Sn2S3Se (Ima2), +1% biaxial strain in the (001) plane
functional: optB86b-vdW
calculated band gap: 0.7 eV

PtS2 (P6_3mc), on the lattice of SnS2
functional: GLLB-SC
calculated band gap: 1.7 eV
expt.: unstrained PtS2 (P-3m1): band gap = 0.95 eV (layer-type structure)

VTi2HfS8 (Pmmm)
functional: r²SCAN
calculated band gap: 0.0 eV

CoNiSi4 (R-3m), +2% uniaxial strain along [11-20], other dimensions held
functional: PBEsol
calculated band gap: 0.0 eV

AlGaN2 (P3m1), -1.5% uniaxial strain along [1-100]
functional: PBE
calculated band gap: 2.6 eV

GeF2 (P42/mnm)
functional: LDA
calculated band gap: 2.8 eV

GaYN2 (P3m1), +2.4% biaxial strain in the (0001) plane
functional: r²SCAN
calculated band gap: 0.9 eV

AlInN2 (P3m1), -2% biaxial strain in the (11-20) plane
functional: PBEsol
calculated band gap: 1.0 eV
expt.: Al0.5In0.5N (alloy, wurtzite, P63mc): optical gap = 2.56 eV (film, sputtered on sapphire, degenerate n-type 10^20-10^21 cm-3, Burstein-Moss shifted)